MgCdO2 (space group R-3m)
functional: DD-PBE0
calculated min. direct gap: 3.726 eV

silicon disulfide (space group Pna21)
functional: DFT (PBEsol)
lowest zone-center optical phonon frequency (negative if imaginary): 87.60 cm^-1
orientationally averaged electronic relative permittivity εr,∞: 5.689
n∞ (orientational average): 2.385

YSc2InN (space group P4/mmm), +1.5% uniaxial strain along [110], other dimensions held
functional: hybrid DFT (HSE06)
lowest zone-center optical phonon frequency (negative if imaginary): 111.9 cm^-1

W3V (space group Cmmm)
functional: r2SCAN+rVV10
volume: 15.2 Å³ per atom